Simulation summary

At the LDA level, orthorhombic Br4 Cd1 Na2 (#65) shows a formation energy from the elements of -1.5 eV per atom.

According to PET-OMAD-S (machine-learned potential), tetragonal Ca1 Ir2 Zr1 (#123) has a formation energy from the elements of -0.6 eV per atom.

According to r2SCAN, rhombohedral B2 C1 V6 (#148) has a formation energy from the elements of -0.3 eV per atom.

At the SOGGA11 level, rhombohedral S2 Se4 Zr3 (#146) (remark: doubtful: it includes the strain energy of another functional's geometry) shows a formation energy from the elements of -1.4 eV per atom.

At the r2SCAN+rVV10 level, an isolated sheet of rhombohedral Hf2 Se6 Ta1 (#148) (1 ML) shows a formation energy from the elements of -1.2 eV per atom.

According to r2SCAN, a sheet of MoVS4 (Cm) (1 layer) (remark: doubtful: it includes the strain energy of another functional's geometry) has a formation energy from the elements of -1.0 eV per atom.

At the MACE-MPA-0 (machine-learned potential) level, BaIrRhGa5 (C2/m) shows a formation energy from the elements of -0.5 eV per atom.

According to TM, monoclinic N2 Ta1 W1 (#7) (remark: doubtful: it includes the strain energy of another functional's geometry) has a formation energy from the elements of -0.7 eV per atom.

According to r2SCAN, orthorhombic ordered Cd0.6Zn0.4S0.6Se0.4 (#44) has a formation energy from the elements of -0.8 eV per atom.

According to rev-vdW-DF2, a sheet of TaMo4S10 (Cm) (1 layer) (remark: doubtful: it includes the strain energy of another functional's geometry) has a formation energy from the elements of -1.0 eV per atom.

At the MS-B86bl level, C14 Mg2Lu (P63/mmc) (remark: doubtful: it includes the strain energy of another functional's geometry) shows a formation energy from the elements of 0.0 eV per atom.

At the LDA level, orthorhombic Au3 In2 Pd6 Sb1 (#71) (remark: doubtful: it includes the strain energy of another functional's geometry) shows a formation energy from the elements of -0.3 eV per atom.

At the PBEsol level, triclinic As2 Se4 Sr1 (#1) shows a formation energy from the elements of -0.6 eV per atom.

At the r2SCAN level, orthorhombic Be1 Se3 Te2 Zn4 (#44) shows a formation energy from the elements of -0.7 eV per atom.

According to r2SCAN+SOC, orthorhombic B1 Ba1 Pd4 (#62) (remark: doubtful: it includes the strain energy of another functional's geometry) has a formation energy from the elements of -0.5 eV per atom.

At the r2SCAN level, Sc3AgAu2Al3 (P31c) shows a formation energy from the elements of -0.7 eV per atom.

At the rVV10 level, an isolated sheet of monoclinic Ga2 In1 Se2 Te1 (#8) (1 ML) shows a formation energy from the elements of -0.4 eV per atom.

At the r2SCAN level, orthorhombic Ac1 Br2 I1 (#63) shows a formation energy from the elements of -2.4 eV per atom.

According to PBEsol, rhombohedral KO3I has a formation energy from the elements of -1.1 eV per atom. In experiments on KO3I (P1), the formation enthalpy is -121.69 kcal/mol, or -1.0554 eV/atom (298 K).

According to PBEsol, monoclinic Au1 Cu1 Sr2 (#11) has a formation energy from the elements of -0.4 eV per atom.

According to vdW-DF, triclinic I2 Se2 Zr1 (#2) (remark: doubtful: it includes the strain energy of another functional's geometry) has a formation energy from the elements of -1.1 eV per atom.

At the PBEsol level, Zr3NiLiCuAl3 (P-62c) shows a formation energy from the elements of -0.4 eV per atom.

At the r2SCAN+SOC level, tetragonal Hf1 N1 Nb2 (#129) (remark: doubtful: it includes the strain energy of another functional's geometry) shows a formation energy from the elements of -0.9 eV per atom.

According to HSE06, tetragonal Co8 Mn1 (#139) (remark: doubtful: it includes the strain energy of another functional's geometry) has a formation energy from the elements of -0.1 eV per atom.

At the r2SCAN level, monoclinic Co2 Fe3 Ge2 Mn9 (#6) (remark: doubtful) shows a formation energy from the elements of -0.1 eV per atom.

At the PET-MAD-S 1.6+D3(BJ) (machine-learned potential) level, trigonal As2 K2 Pb1 Sn1 (#156) shows a formation energy from the elements of -0.5 eV per atom.

At the LDA level, hexagonal Ba2 Cu1 P2 Pd1 (#187) (remark: doubtful: it includes the strain energy of another functional's geometry) shows a formation energy from the elements of -0.9 eV per atom.

According to SevenNet-l3i5 (machine-learned potential), orthorhombic Sr2SnO4 (distrontium stannate) (#64) has a formation energy from the elements of -2.4 eV per atom.

At the r2SCAN+SOC level, Y3RhPd2Sn3 (P-62m) (remark: doubtful: it includes the strain energy of another functional's geometry) shows a formation energy from the elements of -1.0 eV per atom.

At the TM level, monoclinic Ba1 In1 Pd1 (#12) (remark: doubtful: it includes the strain energy of another functional's geometry) shows a formation energy from the elements of -0.5 eV per atom.

According to r2SCAN, trigonal In2Se (diindium selenide) (#164) has a formation energy from the elements of -0.4 eV per atom.

At the PET-MAD-S 1.6 (machine-learned potential) level, trigonal Al1 As3 Ga5 N3 (#157) shows a formation energy from the elements of -0.3 eV per atom.